DFT results

According to PBEsol ΔSCF on r2SCAN+rVV10 geometries, a surface Ni atom (bonded to 6 Al and 4 Ni, and to In of the adsorbate; 0.2 Å below the adsorbate-free surface's top heavy atom; one of 2 alike) beside reacted InMe3 (split into C2H6In (on Al and Ni) and CH3 (on Al and Ni)) on bare NiAl(110) surface (coverage = 1.08/nm2) (remark: its lab check passed, but had no case like this; other products may be lower) has a core-level Ni 2p3/2 binding energy (from the Fermi level, calibrated to one measured line) of 852.77 eV and a core-level Ni 2p3/2 binding-energy shift (relative to the substrate's own line) of -0.11 eV. At the r2SCAN+rVV10 level, HBr/β-Ga2O3(010) (reconstructed, initially bare, HBr coverage 7.3 nm⁻²) (1.37 nm² surface cell) (remark: a rebuilt layer, which a real surface needn't reach; from a provisional projection) shows a mean H-O ICOHP (added H bonded to 1 O) of -8.95 eV and a mean H-O bond order ICOBI (added H bonded to 1 O) of 0.74. According to optB88-vdW//r2SCAN+rVV10, the reaction O-H* + InMe3 → O-InMe2* + CH4 (InMe3 = trimethylindium) on amorphous SiO2 with 4.1 OH per nm² (1.45 nm² cell) (remark: r2SCAN+rVV10 missed its lab check on barriers; one patch of a glass that a learned potential made; the slab has a lower form) has an activation barrier (from the adsorbed state) of 0.14 eV and a transition-state energy (relative to the separated reactants) of -0.67 eV. At the RPBE//rev-vdW-DF2 level, the (211) surface of Al3Ti (I4/mmm) (outer planes as cut: Al/Al/Al/Ti at depths of 0.0/0.4/0.8/1.3 Å, axes: 3.8 × 3.8 × 8.6 Å) (remark: not checked against measurements) shows a surface energy (at mid-range chemical potentials) of 1.48 J/m2. According to HSE06 ΔSCF on r2SCAN geometries, B on Si's site next to S on Si's site in diamond cubic Si (Fd-3m) (charge +1, atom: S with 3 Si at 2.33 Å and 1 B at 3.00 Å, part of the defect) (remark: such values missed their lab check, which had only other elements; one k-point can split like atoms by about 0.3 eV; less sure, as charge may have moved towards the hole) has a core-level S 2p binding-energy shift (relative to S on Si's site at charge 0) of 0.67 eV. At the HSE06 level, a H_{i} center in wurtzite BeO (in the lowest-lying minimum on its diffusion path) (remark: not checked against measurements) shows a relaxation volume (charge -1, Fermi level at the valence band top) of 6.6 Å³ and a relaxation volume (charge -1, Fermi level at the conduction band bottom) of -1.4 Å³. According to RPBE//rev-vdW-DF2, Al(CH3CH(CH2)CH3)Br2 adsorbed on Al-terminated γ-TiAl(110) (remark: the same calculation in rev-vdW-DF2 missed its lab check on binding energies) has a harmonic free energy of adsorption at 10 Pa (200 °C) of 0.59 eV, a harmonic free energy of adsorption at 10 Pa (300 °C) of 0.87 eV and a harmonic free energy of adsorption at 10 Pa (400 °C) of 1.15 eV. At the r2SCAN level, Si2 Ti1 (#70) (C54-type structure, setting with b < a < c, [011] tensile loading, remaining stresses relaxed to zero) shows a volume change (at 1% tensile strain) of 0.6 %, a volume change (at 2.5% tensile strain) of 1.6 %, a volume change (at 5% tensile strain) of 3.2 %, a volume change (at 7.5% tensile strain) of 4.7 % and a volume change (at 10% tensile strain) of 6.4 %. According to r2SCAN with semicore states, a Zn atom (bonded to 4 O at 1.90 to 2.02 Å) in a-InGaZnO (In:Ga:Zn = 1:3:2) (pristine, quenched model 7) (remark: such values missed their lab check; a learned potential made the glass) has a quadrupole coupling C_Q of ⁶⁷Zn of -17.3 MHz. At the transition-state theory on rev-vdW-DF2//r2SCAN+rVV10 (no better than guessing on published processes) level, the initial uptake of bis(cyclopentadienyl)dimethylhafnium with no inhibitor on Si(100)-(2×1), with one H on each dimer atom versus amorphous SiO2 with 4.1 OH per nm² (precursor at 10 Pa) (remark: this method missed its lab check on sticking probabilities; first steps on ideal surfaces, not a film's selectivity; one patch of a glass that a learned potential made; the slab has a lower form; this approach missed its lab check on selectivity) shows a log10 of the uptake rate on H-terminated Si over that on SiO2 (150 °C) of -11.9, a log10 of the uptake rate on H-terminated Si over that on SiO2 (250 °C) of -10.8 and a log10 of the uptake rate on H-terminated Si over that on SiO2 (350 °C) of -9.7. According to BEEF-vdW on rescaled rev-vdW-DF2 geometries, Sb in place of one Si atom in the top plane of the Si-terminated tetragonal WSi2(112) surface (remark: the same calculation in rev-vdW-DF2 missed its lab check on pure metals) has a substitution energy (Sb taken from gaseous SbH3 minus 3/2 H2, Si returned to solid Si) of -2.12 eV and a segregation energy (from the like site 4.4 Å deep, negative if this site is favored) of -2.91 eV. At the r2SCAN+rVV10 level, the band of the O-H stretch of OH bonded to three Ru (one mode per cell) at the reacting site after the step H2O → OH* + H* (H2O dissociates at a bond to H) on clean Ru(0001) (cell area 1.0 nm²) (remark: such values missed their lab check in r2SCAN+rVV10; the product may have lower forms) shows a harmonic wavenumber of 3760 cm-1, an anharmonic wavenumber (Morse estimate) of 3559 cm-1 and a harmonic wavenumber with D in place of H of 2739 cm-1. At the r2SCAN ΔSCF on r2SCAN+rVV10 geometries level, a surface O atom (bonded to 3 Ti, and to Ga of the adsorbate; level with the adsorbate-free surface's top heavy atom) beside intact adsorbed GaEt3 on TiN(111), with a full layer of O in the places of the next N, and H on one O in three (coverage 1.08 per nm²) (remark: its lab check passed, but had no case like this; an idealized termination) shows a core-level O 1s binding energy (from the Fermi level, calibrated to one measured line) of 530.56 eV. According to HSE06 on r2SCAN geometries, a Zn atom (neighbours O at 1.90, 1.93 and 2.00 Å; nearest metal Zn at 2.94 Å; 2.0 Å from the defect) at an O vacancy (charge +1; the missing O was bonded to 1 Ga and 2 Zn; nearest metals Ga at 1.8 Å, Zn at 2.0 Å, Zn at 2.2 Å, In at 2.9 Å and Ga at 3.4 Å) in amorphous In-Ga-Zn oxide (In:Ga:Zn = 5:1:3) (remark: not checked against measurements; a learned potential made the glass; the isotropic part lacks core polarization; this form is never the stable one in HSE06) has an isotropic ⁶⁷Zn hyperfine coupling of 107 MHz, a principal ⁶⁷Zn hyperfine value (smallest in size) of 100 MHz, a principal ⁶⁷Zn hyperfine value (middle in size) of 102 MHz and a principal ⁶⁷Zn hyperfine value (largest in size) of 120 MHz. According to LDA, wurtzite GaN doped with 50% Lu on the cation sites (fully relaxed, single Ga24Lu24N48 SQS, single domain) (remark: not checked against measurements) has an elastic constant C11 of 236 GPa, an elastic constant C12 of 141 GPa, an elastic constant C13 of 128 GPa, an elastic constant C33 of 165 GPa and an elastic constant C44 of 72 GPa. According to ωB97M-V//r2SCAN+rVV10 with a CCSD(T) cluster correction, the reaction Si-H* + GaMe3 → Si-GaMe2* + CH4 (ligand exchange on a hydrogen-ended surface) on Si0.5Ge0.5(100)-(2×1):H surface (one H per dimer atom) (1.22 nm² surface cell) (remark: not checked against measurements; one random arrangement of the alloy) has an adsorption energy before reaction (negative if bound) of -0.55 eV, a reaction energy (from the separated reactants to the separated products) of -0.93 eV, a reaction energy (from the separated reactants to the adsorbed products, before desorption) of -1.13 eV and a desorption energy of the gaseous product of 0.20 eV. According to r2SCAN-D4//ωB97X-D3(BJ), the gas-phase dissociative electron attachment e⁻ + TiCl3(OSiMe3) → TiCl3⁻ + OSiMe3 (remark: not checked against measurements) has a thermochemical threshold energy at 0 K of 3.09 eV. At the scalar-relativistic r2SCAN level, an isolated Se⁰–Sn⁰ atom pair (lowest-energy electronic state found) shows an energy of the next electron configuration found above the lowest (0.3 Å apart) of 0.19 eV, an energy of the next electron configuration found above the lowest (0.4 Å apart) of 0.10 eV, an energy of the next electron configuration found above the lowest (0.45 Å apart) of 0.21 eV, an energy of the next electron configuration found above the lowest (0.5 Å apart) of 0.70 eV, an energy of the next electron configuration found above the lowest (0.6 Å apart) of 0.42 eV and an energy of the next electron configuration found above the lowest (0.7 Å apart) of 0.15 eV. According to RPBE, N at the coincidence interface of Mo(110) with N-terminated TiN(111) (one solute atom per 0.98 nm², with TiN strained 0.2% and -2.7% to fit a 14:13 surface-cell match at 0.8° rotation) (remark: not checked against measurements; an idealized interface, with no sites tried inside the TiN) has a segregation energy from an interstitial site in bulk Mo (negative if bound) (most stable site) of -1.60 eV. At the LAK + a wind-force scattering model level, the exchange of a host Hf atom with a neighboring Hf vacancy in Al1 Hf1 (#63) (hop length 4.12 Å, hop vector (0, -0.33, 0.5) in units of the lattice vectors a, b, c) (remark: the same calculation in r2SCAN missed its lab check; its sign is often wrong in transition metals) shows an electron-wind coefficient K, the wind's effective charge times the resistivity (negative if pushed along the electron flow) (current along the jump) of -226 μΩ cm. According to rev-vdW-DF2, atomic B adsorbed on Ni-terminated δ-Ni2Si(100) (axes b < a < c) has a net Bader charge on the adsorbate of -0.35 e, a work function change on adsorption (one adsorbate per 1.05 nm²) of 0.04 eV and a highest harmonic wavenumber of the adsorbate of 581 cm-1. At the r2SCAN level, an O atom (bonded to 1 In, 1 Ga and 1 Zn; 2.93 Å from the defect) at an O vacancy holding two H (charge +2; as one H on metal and a hydroxyl; the missing O was bonded to 3 In; nearest metals In at 2.0 Å, In at 2.1 Å, In at 2.3 Å, Zn at 3.1 Å and In at 3.2 Å) in amorphous InGaZnO4 (remark: such values missed their lab check; a learned potential made the glass) shows a quadrupole coupling C_Q of ¹⁷O of 3.95 MHz and a field-gradient asymmetry η of 0.30. According to r2SCAN, a freestanding 1.3-nm-thick (110)-oriented thin film of Al3 Sc1 (#221) (9 atomic layers, symmetric Al termination) has a relaxed interlayer spacing (layers 1 and 2 from the top) of 1.294 Å, a relaxed interlayer spacing (layers 2 and 3 from the top) of 1.518 Å and a relaxed interlayer spacing (layers 3 and 4 from the top) of 1.461 Å. According to transition-state theory on RPBE//r2SCAN+rVV10, the reaction SiH2Cl2(g) + H* → SiHCl2* + H2(g) (exchange with a surface group; the two bonds swap partners) at a surface Ge atom on H-covered Ge(001)-2×1 (2.56 nm² cell) (remark: not checked against measurements; a lower path may exist) has a log10 of the rate of crossing the barrier in s⁻¹ (from the gas at 1 Torr, per free site, 300 °C) of -20.2, a log10 of the rate of crossing the barrier in s⁻¹ (from the gas at 1 Torr, per free site, 400 °C) of -16.9 and a log10 of the rate of crossing the barrier in s⁻¹ (from the gas at 1 Torr, per free site, 500 °C) of -14.4.